Crystal & Space group & Theory & Remark & Net moment [μB per atom] \\
\hline
KCd4As3 & P4/mmm & r²SCAN & - & 0.00 \\
KIr₂Ge₂ & I4/mmm, no. 139 & r²SCAN & - & 0.00 \\
TaIrSn & F-43m & r²SCAN & - & 0.00 \\
CdGeO3 & C2/c & HSE06 & - & 0.00 \\
Zr₃Ga & Pm-3m, no. 221 & r²SCAN & - & 0.00 \\
BaY₂S₂F₄ & I4mm, no. 107 & optB86b-vdW & - & 0.00 \\
TiTaSe₄ & P2/m, no. 10 & r2SCAN+D4 & - & 0.00 \\
Hf₂N₂S & P6₃/mmc, no. 194 & r²SCAN & - & 0.00 \\
Tl3BiAs2 & P3m1 & r²SCAN & - & 0.00 \\
RbBS₈ & C2, no. 5 & r2SCAN+rVV10 & - & 0.00 \\
BaIn₂Br₄ & C2, no. 5 & r2SCAN+rVV10 & - & 0.00 \\
PbLa2S4 & I-42d & HSE06 & - & 0.00 \\
MgHfCdB₃ & P-3m1, no. 164 & r²SCAN & - & 0.00 \\
CsTlO₂ & C2/c, no. 15 & r²SCAN & - & 0.00 \\
AcAl₃S₆ & R3, no. 146 & r²SCAN & - & 0.00 \\
NaPdP & P4/mmm, no. 123 & r²SCAN & - & 0.00 \\
NaNH₂ & Cmcm, no. 63 & r2SCAN+D3 & - & 0.00 \\
CuInSnS₄ thiospinel & Imma, no. 74 & HSE06 & - & 0.00 \\
ScZrTiAl3 & R-3m & r²SCAN & - & 0.24 \\
Te₃Cl₂ & P2₁/c, no. 14 & r2SCAN+rVV10 & - & 0.00 \\
CsNaTe & Pnma, no. 62 & r2SCAN+rVV10 & - & 0.00 \\
In₂Se₂S & R3m, no. 160 & optB86b-vdW & - & 0.00 \\
CuGaSi₂As₄ & Pc, no. 7 & r²SCAN & - & 0.00 \\
W₂MoTc & Fm-3m, no. 225 & r²SCAN & - & 0.00 \\
T2-MgAl₂C₂ & P-3m1, no. 164 & r2SCAN+rVV10 & - & 0.00 \\
As3O3Br3 & P31m & r2SCAN+D4 & - & 0.00 \\
KFe₂As₂ & I4/mmm, no. 139 & r2SCAN+rVV10 & - & 0.00 \\
SrInPbH & P6₃mc, no. 186 & r²SCAN & - & 0.00 \\
LaRhBi & F-43m, no. 216 & r2SCAN+rVV10 & the magnetic order is undecided & 0.13 \\
KCu₂S₂ & Pnnm, no. 58 & r²SCAN & - & 0.00 \\
SrCa6MgPd2 & Fm-3m & PBEsol & - & 0.00 \\
WI₂F₆ & C2/m, no. 12 & optB86b-vdW & - & 0.00 \\